DFT results

amorphous InGaZnO4, Zn atom (bonded to 4 O; 3.72 Å from the defect) at an O vacancy (charge +2; the missing O was bonded to 3 In and 1 Zn; nearest metals In at 2.2 Å, Zn at 2.3 Å, In at 2.4 Å, In at 2.6 Å and Ga at 3.1 Å) | LAK on r2SCAN geometries (remark: such values missed their lab check; a learned potential made the glass) | ⁶⁷Zn quadrupole coupling C_Q (eQV_zz/h) 22.4 MHz